Computed values

Task: estimate the PET-OMat-S (machine-learned potential) result for LaYBi₂ (R3̄m).
Answer: formation energy -0.96 eV/atom